{"compound": "Nb3VCr2Co2", "space_group": "Cmmm", "method": "HSE06", "calculated band gap [eV]": 0.00}
{"compound": "ordered Cd0.5Zn0.5Te", "space_group": "Pmm2, #25", "method": "DD-RSH-CAM", "calculated band gap [eV]": 1.83}
{"compound": "87R-SiC", "space_group": "R3m, #160", "system": "-0.75% uniaxial strain along [1-100]", "method": "r2SCAN", "calculated band gap [eV]": 2.26, "experiment": "unstrained SiC (phase not stated): band gap = 2.3 eV (298 K, one of two polymorphs)"}
{"compound": "A15 V3Ni", "system": "-2% uniaxial strain along [111]", "method": "MEAM (force field)", "mean atomic volume [Å³ per atom]": 13.1}